Calculated properties

ZnAg11Ca in C2/m, neutral calcium vacancy (VCa), Ca-rich / r²SCAN / defect formation energy without geometry optimisation: 2.83 eV / total magnetic moment change ΔM: 0.0 Bohr magnetons
SnMgSr in Pnma, neutral strontium vacancy (VSr), Sr-rich / r²SCAN / defect formation energy without geometry optimisation: 2.77 eV / total magnetic moment change ΔM: 0.0 Bohr magnetons
C14H8Cu2N6O in C2/c, neutral H vacancy, site 8f at 0.21 0.12 0.8, H-rich / r²SCAN+rVV10 / defect formation energy without geometry optimisation: 2.78 eV / total magnetic moment change ΔM: 1 Bohr magnetons
Pd2BaS4 in P21/m, neutral barium vacancy (VBa), Ba-rich / r²SCAN / defect formation energy without geometry optimisation: 7.10 eV
Pr3CBr5 in P-1, neutral praseodymium vacancy (VPr), site 2i at 0.11 0.54 0.26, Pr-rich / r²SCAN+rVV10 / defect formation energy without geometry optimisation: 2.92 eV
Magnéli phase V7O13, neutral vanadium vacancy (Vac_V), site 2i at 0.22 0.78 0.55, V-rich / r²SCAN+U / defect formation energy without geometry optimisation: 8.50 eV / total magnetic moment change ΔM: -5 Bohr magnetons
χ-Co3W, neutral cobalt vacancy (VCo), Co-rich / r²SCAN / defect formation energy without geometry optimisation: 2.15 eV / total magnetic moment change ΔM: 0.9 Bohr magnetons
ZrOsP in P-62m, neutral Zr vacancy, Zr-rich / r²SCAN / defect formation energy without geometry optimisation: 3.65 eV / total magnetic moment change ΔM: 0.0 Bohr magnetons